At the revPBE level, HfZrN₂ in P3̄m1 (12% unlike-species pairs, P3̄m1 ordering) shows a formation energy of -1.77 eV per atom.
At the PET-OMat-S (machine-learned potential) level, AgSi₂ in I4/mcm shows a formation energy of 0.52 eV per atom.